Calculated properties

BLYP run on zinc germanium nitride (ZnGeN2) in R3m, (11-20) surface plane, 6.4-Å-thick slab finished: calculated Eg^dir = 0.789 eV [experiment: bulk ZnGeN2 (orthorhombic, Pna21): band gap 3.3 eV (direct)]
GGA-PBEsol run on ordered Sn0.5Si0.5O2 in C2221, (110) surface plane, 5.1-Å-thick slab finished: calculated Eg^dir = 2.916 eV
GGA-PBEsol run on GeSb2Se2Te2 in R-3m, (10-11) surface plane, 10.6-Å-thick slab (remark: doubtful: the gap is so narrow that the bands may be crossed or inverted) finished: calculated Eg^dir = 0.140 eV
GLLB-SC run on Ge2N2O in Cmc21, (010) surface plane, 11.7-Å-thick slab finished: calculated Eg^dir = 3.283 eV